Q: What does DFT (r2SCAN) give for tetragonal LaSc3Co4Ge2Si2 in No. 107?
A: The unit-cell parameter a is 5.450 Å, the cell parameter along the c axis is 13.71 Å, the density is 5.796 g/cm3, the mean distance to the closest neighbouring atom is 2.477 Å, the min. Si–1NN distance is 2.296 Å and the d_max from Si to its first coordination shell is 2.323 Å.

Q: What does DFT-LDA give for antifluorite magnesium germanide (-1% uniaxial strain along [001])?
A: The median of the energy distribution of optical transitions is 2.679 eV.